Computed values

| Formula | Symmetry | Method | Remark | Result |
|---|---|---|---|---|
| orthorhombic AlIn2Pd3Zr3 | Amm2, no. 38 | r²SCAN | - | elastic constant (C44) 67.0 GPa; elastic constant (C55) 79.0 GPa; elastic constant (C66) 79.5 GPa |
| tetragonal CaNi4Zn8 | I4/mmm, no. 139 | r²SCAN | - | field gradient Vzz (Ca) 2.30 ×10²¹ V/m²; field gradient's asymmetry (Ca) 0.00; quadrupole coupling size (Ca) 2.27 MHz; highest NQR line (Ca) 0.487 MHz; field gradient Vzz (Ni) -3.27 ×10²¹ V/m²; field gradient's asymmetry (Ni) 0.02 |
| tetragonal AlFeIr2 | P4/mmm, no. 123 | r²SCAN | - | magnetisation 0.96 T; spin polarisation at Fermi level -49 % |
| orthorhombic AlCa2InS5 | Cmc21, no. 36 | r²SCAN | - | electron density of states mass 1.6 m_e; effective density of conduction states at 300 K 5.2e+19 per cm³; distance to the next conduction band 0.19 eV; hole mass 1.7 m_e; hole density of states mass 3.6 m_e; effective density of valence states at 300 K 1.7e+20 per cm³ |
| rhombohedral AuIn2Li8 | R-3m, no. 166 | r²SCAN | - | volume 17 Å³ per atom |
| rhombohedral Cl6NpSn | R-3, no. 148 | r2SCAN+U | - | field gradient Vzz (Sn) -0.35 ×10²¹ V/m²; field gradient's asymmetry (Sn) 0.00; field gradient Vzz (Cl) 8.34 ×10²¹ V/m²; field gradient's asymmetry (Cl) 0.41; quadrupole coupling size (Cl) 16.5 MHz; highest NQR line (Cl) 8.47 MHz |
| orthorhombic Ag8AlMg2 | Immm, no. 71 | r²SCAN | - | volume 18 Å³ per atom |
| cubic O6Sr2TaW | Fm-3m, no. 225 | r2SCAN+U | - | mean Bader basin volume (Sr) 16.6 Å³; mean Bader basin volume (W) 12.0 Å³; mean Bader basin volume (Ta) 8.8 Å³; mean Bader basin volume (O) 13.1 Å³ |
| ScAgZn4 | P6/mmm | r²SCAN | - | electrons per atom (filled shells, Sc 3d) 2.4; band centre from the Fermi level (filled shells, Sc 3d) -1.75 eV; electrons per atom (filled shells, Ag 4d) 9.8; band centre from the Fermi level (filled shells, Ag 4d) -5.22 eV; electrons per atom (filled shells, Zn 3d) 10; band centre from the Fermi level (filled shells, Zn 3d) -7.57 eV |
| monoclinic AgCdInS3 | Cm, no. 8 | r2SCAN+rVV10 | - | elastic constant (C44) 17.7 GPa; elastic constant (C55) 15.2 GPa; elastic constant (C66) 9.3 GPa; elastic constant (C15) -2.3 GPa; elastic constant (C25) -5.4 GPa; elastic constant (C35) 7.0 GPa |
| Rb4PrHo3Se8 | R-3m | HSE | 4f levels left out | calculated band gap 2.7 eV |
| hexagonal GaIrLa | P63/mmc, no. 194 | r²SCAN | - | energy of formation -0.8 eV per atom |